DFT results

r2SCAN+U run on (101) SnNiMgO4 surface (Imma, orthorhombic), half a plane of Ni termination above Mg finished: μ_loc (topmost Ni atoms) = 1.55 μB
r2SCAN+U run on (10-1) CoMg5O6 surface (C2/m, monoclinic), CoMg5O6 termination above CoMg5O6 finished: μ_loc (topmost Co atoms) = 2.59 μB
r2SCAN+U run on (11-20) MnNiCa3O6 surface (R-3c, rhombohedral), 2 Ca termination above 2 O finished: μ_loc (topmost Ni atoms) = 1.65 μB, μ_loc (topmost Mn atoms) = 2.56 μB
DFT (r2SCAN) run on PuWC2 (Pnma), (101) surface, ending in Pu over C finished: μ_loc (topmost Pu atoms) = 4.36 μB
r2SCAN+U run on (001) BaMnPO4F2 surface (P21/c, monoclinic), O termination above O (out of BaPO), F, BaP (out of BaPO) and O finished: μ_loc (topmost Mn atoms) = 3.28 μB
r2SCAN+U run on Ba4MnTaO8 (Cmmm), (010) surface, ending in Ba2O2 over MnTaO4 finished: μ_loc (topmost Mn atoms) = 3.35 μB
DFT (r2SCAN) run on (010) AlFe2B2 MAB phase surface, half a plane of Al termination above Fe finished: μ_loc (topmost Fe atoms) = 1.78 μB
DFT (r2SCAN) run on LaCr2Si2C (P4/mmm), (100) surface, ending in half a plane of CrSi2 over LaCrC finished: μ_loc (topmost Cr atoms) = 1.62 μB
DFT (r2SCAN) run on (310) IrCo5 surface (C2/m, monoclinic), IrCo5 termination above IrCo5 finished: μ_loc (topmost Co atoms) = 2.12 μB, μ_loc (topmost Ir atoms) = 0.82 μB
DFT (r2SCAN) run on C14 TaCo2 (P63/mmc), (10-11) surface, ending in half a plane of Co over 2 Co finished: μ_loc (topmost Co atoms) = 1.70 μB
DFT (r2SCAN) run on (001) In6ZrSc5 surface (Immm, orthorhombic), Sc2In2 termination above ScZrIn2 finished: μ_loc (topmost Sc atoms) = 0.16 μB, μ_loc (topmost Zr atoms) = 0.63 μB
DFT (r2SCAN) run on (0001) ZnEuGe surface (P63/mmc, hexagonal), half a plane of Eu termination above ZnGe finished: μ_loc (topmost Eu atoms) = 6.91 μB
DFT (r2SCAN) run on Mn3Co4Al (I4/mmm), (101) surface, ending in half a plane of Al over Co finished: μ_loc (topmost Mn atoms) = 3.55 μB
DFT (r2SCAN) run on (001) RhSr2O4 surface (I4/mmm, tetragonal), O termination above Sr finished: μ_loc (topmost Rh atoms) = 0.57 μB
DFT (r2SCAN) run on (110) TiCo2Ge surface (Fm-3m, cubic), TiCo2Ge termination above TiCo2Ge finished: μ_loc (topmost Co atoms) = 0.95 μB
DFT (r2SCAN) run on (101) Mn2Ba2OSe2F2 surface (I4/mmm, tetragonal), half a plane of MnO termination above Ba finished: μ_loc (topmost Mn atoms) = 3.97 μB